{"compound": "MgPd5Al4(110) surface", "space_group": "No. 123", "system": "6.4 Å thick film", "method": "DFT (PBEsol)", "specific surface energy [J/m²]": 1.38}